DFT results

At the WC level, hexagonal scandium palladium germanide (ScPd6Ge2) [P-62m] shows a cell volume per atom of 15 A^3/atom.